{"compound": "CaF2-type cobalt disilicide", "system": "(111) surface, 9.2 Å thick film", "method": "r²SCAN", "DOS near EF (about ±0.2 eV) [states/eV per atom]": 0.683}
{"compound": "CuAu-type NaBi", "method": "PBE+D3", "DOS near EF (about ±0.2 eV) [states/eV per atom]": 0.383, "average electron speed at the Fermi level [10⁵ m/s]": 10.12}
{"compound": "delta′-niobium nitride", "space_group": "No. 194", "system": "(10-10) surface, 10.2 Å thick film", "method": "PBE", "DOS near EF (about ±0.2 eV) [states/eV per atom]": 0.475}
{"compound": "dimolybdenum nitride", "space_group": "No. 166", "method": "PBEsol", "DOS near EF (about ±0.2 eV) [states/eV per atom]": 0.566, "average electron speed at the Fermi level [10⁵ m/s]": 4.118}